DFT results

formula	system	method	remark	result
regular Si-O bond near the interface of HfO2/SiO2 on Si0.75Ge0.25(001) strained to Si	0.5 Å into the amorphous SiO2 from interface 1, the upper (001) face of Si0.75Ge0.25 against SiO2, total charge 0, reaction: Si-O + H2 → Si-H + H-O	r2SCAN	one path at one site in one model; may include a change elsewhere in the stack; not checked against measurements	back-reaction barrier, Eb,rev 0.90 eV
twofold-coordinated N with a dangling bond (bonded to two Si) near the Si₄O₅N₂/Si(001) interface	4.6 Å into the amorphous Si4O5N2 from interface 2, total charge 0, reaction: N-H + H′2 → N-H′ + HH′	HSE06	one path at one site in one model; not checked against measurements	back-reaction barrier, Eb,rev 3.13 eV
β-phase Si₃N₄ (10-10) surface functionalized with NH₂ at 4.5 groups/nm² and NH at 4.5 groups/nm²	etch step (*N)3Si(NH2) + HF(g) → (*N)3SiF + NH3(g) (HF replacing NH2), periodic slab with a lateral area of 1.32 nm²	HSE06-D3(BJ)//r2SCAN+rVV10 with a ωB97M-V cluster correction	r2SCAN+rVV10 missed its lab check on barriers; a higher saddle may lie on the way; the saddle covers only a later part of the step; the saddle covers only part of the step	energy barrier for the back reaction from the adsorbed product complex 1.64 eV
amorphous InGaZnO₄ with 6.9 OH/nm²	reaction O-H* + SiH3(NiPr2) → O-SiH3* + HNiPr2 (first ligand exchange), 1.16 nm² slab cell	r2SCAN+rVV10	this method missed its lab check on barriers; a higher saddle may lie on the way; one patch of a glass that a learned potential made; the by-product is still bonded	reverse barrier height with respect to the products in their adsorbed state 0.87 eV
regular In–O bond near the a-SiO₂/a-InGaZnO₄ interface (model 2)	0.4 Å into the amorphous SiO2 from interface 1, total charge 0, reaction: among the atoms of In-O + HCl, a step that breaks In-O, In-O and In-O and forms In-O, In-O, In-Cl and Zn-O	HSE06	one path at one site in one model; a more direct path may be much lower; an end point may not be fully relaxed; may include a change elsewhere in the stack; more than one step, with one saddle converged; the path dips below its end; not checked against measurements	back-reaction barrier, Eb,rev 0.57 eV
Si(111), with one H on each top Si atom	etch step (*Si)3SiF + HF(g) + NH3(g) → (*Si)2SiF2 + *SiH + NH3(g) (HF breaking the Si-Si back bond, with NH3 as the proton's relay), 1.15 nm² cell	ωB97M-V//r2SCAN+rVV10 with a CCSD(T) cluster correction	r2SCAN+rVV10 missed its lab check on barriers; a higher saddle may lie on the way; the saddle covers only a later part of the step; the saddle covers only part of the step	energy barrier of the back reaction from the adsorbed products 1.65 eV
O vacancy in the vicinity of the a-SiO₂/a-ZrO₂ interface	0.3 Å into the amorphous ZrO2 from interface 1, total charge 0, reaction: the O vacancy + H2 → 2 H on its cations	RPBE	one path at one site in one model; the H2 is bound to the site; may include a change elsewhere in the stack; not checked against measurements	back-reaction barrier, Eb,rev 1.13 eV
unmodified α-MoO₃(010) surface	ligand transfer O* + BBr3 → O-BBr2* + Br*, which hands Br to a top Mo atom (originally bonded to 6 O), lateral cell area of 1.29 nm²	HSE06-D3(BJ)//r2SCAN+rVV10	not checked against measurements; a higher saddle may lie on the way; the saddle covers only part of the step; the slab may be too thin	transition-state energy relative to the final state, ETS − EFS 0.31 eV
O vacancy in the vicinity of the a-InGa₃Zn₂O₈/a-HfO₂ interface	6.3 Å into the amorphous InGa3Zn2O8 from interface 1, total charge 0, reaction: the O vacancy + H2 → 2 H on its cations	HISS	one path at one site in one model; an end point may not be fully relaxed; not checked against measurements	back-reaction barrier, Eb,rev 1.65 eV
AlN(10-10) with all outermost Al and N atoms singly capped by F and H respectively	etch step *AlF + *N + HF(g) + HF(g) → *AlF-F + *N-H + HF(g) (HF splitting its H-F bond over AlF and N, with a second HF as the proton's relay), periodic slab with a lateral area of 0.93 nm²	RPBE//r2SCAN+rVV10	not checked against measurements; a higher saddle may lie on the way; the saddle covers only a later part of the step; the saddle covers only part of the step	energy barrier for the reverse reaction, starting from an intermediate 1.07 eV
Ga dangling bond back-bonded to three N atoms near the interface of Si₃N₄ on the polar faces of Al₀.₂₅Ga₀.₇₅N	0.6 Å into the Al0.25Ga0.75N from interface 1, the metal face, (0001), of Al0.25Ga0.75N against Si3N4, total charge 0, reaction: Ga• + H2O → Ga-OH + H	LC-ωPBE	one path at one site in one model; the bonds that change differ from those named; a higher saddle may be missing; the products have a lower arrangement; not checked against measurements	back-reaction barrier, Eb,rev 0.80 eV
•Si≡C3 defect near the SiO₂/4H-SiC(11-20) interface	0.8 Å into the 4H-SiC from interface 2, total charge 0, reaction: Si-H → bare Si + H in a nearby bond	HSE06	one path at one site in one model; the bonds that change differ from those named; an end point may not be fully relaxed; a higher saddle may be missing; more than one step, with one saddle converged; the path dips below its end; this method missed its lab check	back-reaction barrier, Eb,rev 1.32 eV